Calculated properties

With r2SCAN, we obtain for B2 cobalt monosilicide an electronic DOS in a window of about ±0.2 eV centered on the Fermi energy of 0.323 states/eV per atom, a spin polarization around the Fermi energy of -42.22 % and a largest local spin magnetic moment μ_spin of 0.978 μB.